First-principles data

## gallium arsenide (GaAs) [F4̄3m], carbon on the arsenic sublattice at the As-core 30° Shockley partial dislocation, Burgers vector 1/6⟨112⟩, line along ⟨110⟩, glide plane (111), core structure: glide set, with its core atoms paired along the line, one defect per 16.0 Å of line
DFT (r2SCAN) results
nearest-neighbor distance of C in bulk, q = -1: 2.04 Å
Löwdin charge of C in the bulk, charge state -1: -0.75 e